Computed values

We ran GGA-PBEsol on CdHg2C3N6 [C2/m] (remark: doubtful: the cell and its end members may not have kept one structure) and found that its CdCN2–HgCN2 mixing energy (R-3m endmembers as reference) is -0.241 meV/atom.